Computed values

## ZrO$_{2}$ + 6.25 at.% Sc + 3.12 at.% Mo (cation basis), orthorhombic Pbca, antipolar, stress-free, Zr$_{29}$Sc$_{2}$MoO$_{64}$ SQS supercell, one configuration
HSE06 on r2SCAN+rVV10 geometries results
remark: not checked against measurements
highest filled level relative to the polar Pca21 phase's (aligned at the anions): -0.13 eV
lowest empty level relative to the polar Pca21 phase's (aligned at the anions): -0.10 eV

## HfO$_{2}$ + 6.25 at.% Si + 6.25 at.% Ti (cation basis), orthorhombic Pbca, antipolar, stress-free, Hf$_{28}$Si$_{2}$Ti$_{2}$O$_{64}$ SQS supercell, one configuration
HSE06 on r2SCAN+rVV10 geometries results
remark: not checked against measurements; the polar phase is strongly distorted
highest filled level relative to the polar Pca21 phase's (aligned at the anions): 0.20 eV
lowest empty level relative to the polar Pca21 phase's (aligned at the anions): -0.10 eV

## tetragonal (P42/nmc) phase of ZrO$_{2}$ doped with Tb on 18.8% of cation sites, with 4.69% of the O sites vacant for charge compensation, stress-free, Zr$_{26}$Tb$_{6}$O$_{61}$ SQS supercell, one configuration
HSE06 on r2SCAN+rVV10 geometries results
remark: not checked against measurements; the polar phase is strongly distorted; a more distorted form of the stress-free polar phase is lower; nearer to cubic than to tetragonal; 4f levels left out
highest filled level relative to the polar Pca21 phase's (aligned at the anions): 0.03 eV
lowest empty level relative to the polar Pca21 phase's (aligned at the anions): 0.42 eV

## antipolar orthorhombic (Pbca) Hf0.5Zr0.5O2 with N on 1.56% of the anion sites and F on 1.56% of the anion sites, stress-free, Hf$_{16}$Zr$_{16}$O$_{62}$NF SQS supercell, one configuration
HSE06 on r2SCAN+rVV10 geometries results
remark: not checked against measurements
highest filled level relative to the polar Pca21 phase's (aligned at the anions): 0.10 eV
lowest empty level relative to the polar Pca21 phase's (aligned at the anions): -0.17 eV